Calculated properties

amorphous Ga-Zn oxide (Ga:Zn = 5:1), O atom (bonded to 2 Ga and 1 Zn; 2.87 Å from the defect) at interstitial H (charge -1; as H on metal; nearest metals Ga at 1.6 Å, Ga at 2.7 Å, Ga at 3.2 Å, Ga at 3.2 Å and Zn at 3.4 Å)
functional: r²SCAN
remark: such values missed their lab check; a learned potential made the glass; usually not the lowest form at this charge; includes a lasting rearrangement of the glass
¹⁷O quadrupolar coupling constant C_Q: 5.78 MHz
asymmetry parameter η of the electric field gradient tensor: 0.48